{"formula": "gas-phase dissociative ionization e⁻ + InCl(NEtMe) → InCl + NEtMe⁺ (rearranged) + 2 e⁻", "xc": "ωB97M-V//ωB97X-D3(BJ)", "remark": "not checked against measurements", "thermochemical threshold energy at 0 K [eV]": 5.70}
{"formula": "dissociative electron ionisation of an isolated LuF2 molecule into LuF⁺, atomic fluorine and 2 outgoing electrons", "xc": "ωB97M-V//ωB97X-D3(BJ)", "remark": "not checked against measurements", "thermochemical threshold energy at 0 K [eV]": 12.92}
{"formula": "gas-phase dissociative electron attachment e⁻ + ZnMeEt → ZnMe + C2H5⁻", "xc": "B2GP-PLYP-D3(BJ)//ωB97X-D3(BJ)", "remark": "not checked against measurements", "thermochemical threshold energy at 0 K [eV]": 3.16}
{"formula": "ion-pair dissociation of gaseous AgO into Ag⁺ and O⁻ by electron impact", "xc": "r2SCAN-D4//ωB97X-D3(BJ)", "remark": "not checked against measurements", "thermochemical threshold energy at 0 K [eV]": 8.49}
{"formula": "dissociative attachment process e + CH2FCH2 → F⁻ + C2H4 in the gas phase", "case": "parent molecule: 2-fluoroethyl radical", "xc": "ωB97M-V//ωB97X-D3(BJ)", "remark": "not checked against measurements", "thermochemical threshold energy at 0 K [eV]": -1.32}
{"formula": "the gas-phase dissociative ionization e⁻ + ZnEt(NH2) → Zn(NH2)⁺ + C2H5 + 2 e⁻", "xc": "CCSD(T)//ωB97X-D3(BJ)", "remark": "not checked against measurements", "thermochemical threshold energy at 0 K [eV]": 11.06}
{"formula": "the gas-phase ion-pair formation e⁻ + tBuCHO → CH3C(CH2)(CH3)CHO⁺ (rearranged) + H⁻ + e⁻", "case": "parent molecule: 2,2-dimethylpropanal", "xc": "B2GP-PLYP-D3(BJ)//ωB97X-D3(BJ)", "remark": "not checked against measurements", "thermochemical threshold energy at 0 K [eV]": 10.45}
{"formula": "gas-phase ion-pair formation e⁻ + Ga(OEt) → Ga⁺ + OEt⁻ + e⁻", "xc": "PBE0-D3(BJ)//ωB97X-D3(BJ)", "remark": "not checked against measurements", "thermochemical threshold energy at 0 K [eV]": 8.45}
{"formula": "gas-phase dissociative ionization e⁻ + SiF2(NEt2) → SiF(NEt2)⁺ + F + 2 e⁻", "xc": "ωB97M-V//ωB97X-D3(BJ)", "remark": "not checked against measurements", "thermochemical threshold energy at 0 K [eV]": 12.84}
{"formula": "dissociative attachment process e + HfHF → H⁻ + HfF in the gas phase", "xc": "r2SCAN-D4//ωB97X-D3(BJ)", "remark": "not checked against measurements", "thermochemical threshold energy at 0 K [eV]": 2.14}
{"formula": "gas-phase dissociative ionization e⁻ + Rh(EtCp)(CO)2 → Rh(EtCp)(CO) + CO⁺ + 2 e⁻", "xc": "ωB97M-V//ωB97X-D3(BJ)", "remark": "not checked against measurements; a ground state's spin is unsure", "thermochemical threshold energy at 0 K [eV]": 16.32}
{"formula": "gas-phase dissociative ionization e⁻ + C5F12 → n-C4F9⁺ + CF3 + 2 e⁻", "case": "parent molecule: perfluoropentane", "xc": "PBE0-D3(BJ)//ωB97X-D3(BJ)", "thermochemical threshold energy at 0 K [eV]": 12.58}